| Compound | Space group | System | Method | Remark | Electron affinity [eV] |
|---|---|---|---|---|---|
| La2Ti2O7 | - | (110) slab, thickness: approx. 12 Å, indexing: ordered cell | PBEsol | - | 2.1 |
| CsClF | I4/mmm, #139 | (110) facet, film thickness 9.0 Å | SOGGA | - | 2.7 |
| Cu2HgSiS4 | I-42m, #121 | (100) facet, film thickness 5.4 Å | MGGAC | - | 4.8 |
| orthorhombic CaGeO3 perovskite | - | (001) facet, film thickness 10.5 Å | r2SCAN | - | 4.3 |
| In3Ga3SSe5 | - | freestanding sheet | HSE06 | - | 3.9 |
| Cs2CaCdI6 | P-3m1, #164 | (10-10) facet, film thickness 21.4 Å | HSE06 | - | 2.7 |
| ordered InSe0.5S0.5 | P63mc, #186 | freestanding sheet, 1 ML | PBEsol+D3(BJ) | doubtful | 4.6 |
| CsIBr2 | R-3m, #166 | (11-20) facet, film thickness 16.1 Å | HSE06 | - | 3.7 |
| Sr3Si2As4 | C2/c, #15 | (001) facet, film thickness 9.3 Å | HSE06 | - | 2.9 |
| Sc2Se3 | - | Y_Sc center in a sheet, on 1 of 14 sublattice sites | HSE06 | - | 4.6 |
| CuTa2O6 | P-1, #2 | (001) facet, film thickness 5.9 Å | HSE06 | not the ground state | 2.4 |
| ZrSeTe | P63mc | sheet, 1 layer | HSE06+D3(BJ) | doubtful | 4.7 |
| CdI2-type CaI2 | P-3m1, #164 | freestanding sheet, layer count 4 | r2SCAN+D3(BJ) | - | 2.8 |
| La2NSeF | C2/m, #12 | (110) facet, film thickness 15.1 Å | LDA | - | 2.5 |
| CaSn2S3 | I4/mmm, #139 | (110) facet, film thickness 8.6 Å | HSEsol | - | 3.1 |
| CsCaSbCl6 | P312, #149 | (11-20) facet, film thickness 14.0 Å | optPBE-vdW | - | 3.6 |
| LiInS2 | Pna21 | (100) surface, 10.3 Å film | r2SCAN | - | 4.0 |
| K2CuVSe4 | Fddd, #70 | (100) facet, film thickness 4.2 Å | r2SCAN | - | 3.9 |
| Mg2CdN2 | I4/mmm | (110) surface, 8.8 Å film | r2SCAN+rVV10 | - | 3.6 |
| Bi3SbS6 | - | (110) film, about 8 Å thick (on the ordered crystal's own axes) | HSEsol | - | 4.3 |
| MgPbS2 | R-3m, #166 | (11-20) facet, film thickness 5.8 Å | HSE06 | - | 3.7 |
| Pb2ZnO2Cl2 | C2/m, #12 | freestanding sheet, layer count 2 | r2SCAN+rVV10 | - | 2.7 |
| BiSbSeTe2 | Cm, #8 | freestanding sheet, 1 ML | PBE0@PBE | doubtful | 4.3 |
| CsMnInCl6 | P312, #149 | (11-20) facet, film thickness 9.8 Å | r2SCAN | - | 3.7 |
| SnSSe | P63mc | sheet, 3 layers | r2SCAN+D3(BJ) | doubtful | 5.9 |
| GeAs2 | - | freestanding sheet | HSE06 | - | 3.7 |
| Sr2HgAsSb | Cmc21, #36 | (110) facet, film thickness 8.8 Å | PBEsol | - | 2.4 |
| Sc2S2Te | Immm, #71 | (010) facet, film thickness 5.1 Å | LDA | - | 4.3 |
| NaLiZnO2 | C2/m | (100) surface, 5.3 Å film | PBEsol | - | 2.0 |
| Tl2HSBr | P21/m, #11 | (100) facet, film thickness 12.0 Å | HSE06 | - | 2.5 |
| Ba3CrN3 | P63/m, #176 | (0001) facet, film thickness 10.8 Å | r2SCAN+rVV10 | - | 2.0 |
| Ca2GeP2 | Cmc21, #36 | (100) facet, film thickness 3.8 Å | PBEsol | - | 1.8 |